Calculated properties

3C-SiC (space group F-43m), -1% biaxial strain in the (111) plane / AM05 / total (electronic + ionic) dielectric constant 10.3 [lab value: unstrained SiC (3C, F-43m): static permittivity 9.7 (300 K)]
Na4WO5 (space group I4) / DFT-PBEsol / total (electronic + ionic) dielectric constant 8.5
BaBiPO6 (space group P312) / DFT-PBEsol / total (electronic + ionic) dielectric constant 13.1
K3AsP2 (space group C2/c) / DFT-PBEsol (remark: doubtful) / total (electronic + ionic) dielectric constant 14.5